DFT results

Task: estimate the r²SCAN+rVV10 result for β-phase Si3N4(10-10) with 4.5 nm⁻² NH2 and 4.5 nm⁻² NH, with 4.5 nm⁻² NH2 exchanged for Br (1.32 nm^2 surface supercell) (remark: from a provisional projection).
Answer: mean Br-Si ICOHP (added Br bonded to 1 Si) -6.32 eV and mean Br-Si bond order ICOBI (added Br bonded to 1 Si) 0.85